LaY3Al4O12 [Im-3m] was studied in SevenNet-0 (machine-learned potential), where its formation enthalpy equals -3.26 eV atom⁻¹. Within MACE-MPA-0 (machine-learned potential), Mn3Fe3SbP2 [P-6] is found to have a formation enthalpy of -0.31 eV atom⁻¹. BaSrTi2O6 [R3m] was studied in r2SCAN meta-GGA, where its formation enthalpy equals -3.43 eV atom⁻¹. rock-salt ScSe [Fm-3m] was studied in GGA-PBE, where its formation enthalpy equals -1.60 eV atom⁻¹. WC-type MoP was studied in RPBE (remark: doubtful: it includes the strain energy of another functional's geometry), where its formation enthalpy equals -0.63 eV atom⁻¹. tetragonal double perovskite Sr2GaSbO6 was studied in MACE-MPA-0+D3(BJ) (machine-learned potential), where its formation enthalpy equals -2.51 eV atom⁻¹. MoSeTe [P6_3mc] was studied in rSCAN (remark: doubtful: it includes the strain energy of another functional's geometry), where its formation enthalpy equals -0.50 eV atom⁻¹. BaSr2PbO [P4/mmm] was studied in MACE-MPA-0 (machine-learned potential), where its formation enthalpy equals -1.46 eV atom⁻¹.